DFT results

formula & system & method & remark & result \\
\hline
polar orthorhombic HfO₂ (space group 29) with cation-site Mn at 9.38% and compensating O vacancies on 4.69% of the O sublattice & stress-free, one quasi-random Hf29Mn3O61 cell, single domain, axis 1 the long one and 3 along the polarization as counted from fluorite & r2SCAN+rVV10 & not checked against measurements; the polar phase is strongly distorted & e33 0.73 C/m2; e31 1.33 C/m2; e32 -0.12 C/m2; e15 0.12 C/m2; e24 0.88 C/m2 \\
gaseous AgMe⁺ & doublet, cation of: methylsilver & ωB97X-D3(BJ) & - & Ag–C interatomic distance 2.277 Å \\
a-SiO₂ slab with 4.1 surface OH per nm² & dicobalt hexacarbonyl tert-butylacetylene adsorbed, 1.45 nm² cell & transition-state theory on rev-vdW-DF2//r2SCAN+rVV10 & not checked against measurements; one patch of a glass that a learned potential made; the slab has a lower form & Arrhenius parameter E_a of molecular desorption at 250 °C 0.78 eV; base-10 logarithm of the rate constant for desorption of the intact molecule in s⁻¹ at 150 °C 10.2; base-10 logarithm of the rate constant for desorption of the intact molecule in s⁻¹ at 250 °C 12.0 \\
amorphous InGaZnO₄ with an areal OH density of 6.9 groups/nm² & reaction O-W(NtBu)2(NMe2)* + H2O → O-W(NtBu)2(OH)* + HNMe2 (co-reactant's ligand exchange; following O-H* + W(NtBu)2(NMe2)2 → O-W(NtBu)2(NMe2)* + HNMe2; the grafted W is bonded to one O and one OH of the surface), 1.16 nm² cell & transition-state theory on HSE06-D3(BJ)//r2SCAN+rVV10 & r2SCAN+rVV10 missed its lab check on barriers; a higher saddle may lie on the way; one patch of a glass that a learned potential made & lg(r/s⁻¹) per free surface site, gas → TS, 1 Torr, 200 °C -3.2; lg(r/s⁻¹) per free surface site, gas → TS, 1 Torr, 300 °C -2.4; lg(r/s⁻¹) per free surface site, gas → TS, 1 Torr, 400 °C -1.9; log10 k (s⁻¹) for barrier crossing from the adsorbed state, 100 °C -4.9; log10 k (s⁻¹) for barrier crossing from the adsorbed state, 200 °C -1.3; log10 k (s⁻¹) for barrier crossing from the adsorbed state, 300 °C 1.1 \\